Computed values

Compound  System  Functional  Remark  Mean energy of the majority-spin V d level in the valence band (above the valence band edge) [eV]  Bottom of the majority-spin V d level in the valence band (above the valence band edge) [eV]  Top of the majority-spin V d level in the valence band (above the valence band edge) [eV]  Filling of the majority-spin V d level in the valence band [%]  Share on V of the majority-spin V d level in the valence band [%]
Ge (Fd-3m) with V on 3.12% of the Ge sites (1.4×10²¹ cm⁻³)  periodic array of neutral dopants, at the undoped r2SCAN lattice, no spin-orbit coupling, conduction band edge taken at L  LAK on r2SCAN geometries  not checked against measurements  -0.80  -1.83  -0.49  100  50